First-principles data

When TiCl4 adsorbed on bare Co(0001) (0.84 nm² cell) is calculated with r2SCAN+rVV10, the shortest distance from the molecule's Ti to the surface's Co is 2.13 Å, the shortest distance from the molecule's Cl to the surface's Co is 2.42 Å, the relative lengthening of the molecule's most elongated Ti-Cl bond upon adsorption is 16 % and the net Bader charge of the adsorbed molecule is -0.82 e.